aluminium nitride in P63mc, ordered substitutional alloy with As occupying 1/8 of the N sites, wurtzite structure, neutral Al8N7As cell of symmetry P3m1, in tension along [0001], other stresses relaxed; r2SCAN meta-GGA; Al-N bond length (most elongated bond of this type) under a tensile strain of 0% 1.962 Å; Al-N bond length (most elongated bond of this type) under a tensile strain of 1% 1.976 Å; Al-N bond length (most elongated bond of this type) under a tensile strain of 2.5% 2.000 Å; Al-N bond length (most elongated bond of this type) under a tensile strain of 5% 2.049 Å; Al-N bond length (most elongated bond of this type) under a tensile strain of 7.5% 2.120 Å; Al-N bond length (most elongated bond of this type) under a tensile strain of 8.8% 2.172 Å